According to LAK on r2SCAN geometries, the metal atom (of those within 4 Å) whose 1s level changes most at interstitial H (charge +1) in In-Zn-O in the amorphous phase (In:Zn at. ratio 1:1) (remark: such values missed their lab check; a learned potential made the glass; some sites aren't minima in HSE06; some sites include a lasting rearrangement of the glass) has a ⁶⁷Zn QCC magnitude (C_Q), avg. of 14 sites where the metal is Zn of 28.2 MHz, a 14-site minimum of the magnitude of C_Q = eQV_zz/h for Zn-67 where the atom in question is Zn of 10.7 MHz, a 14-site maximum of the magnitude of C_Q = eQV_zz/h for Zn-67 where the atom in question is Zn of 54.8 MHz and a standard deviation (1σ) of the magnitude of the ⁶⁷Zn quadrupolar coupling constant C_Q over 14 Zn sites of 12.9 MHz.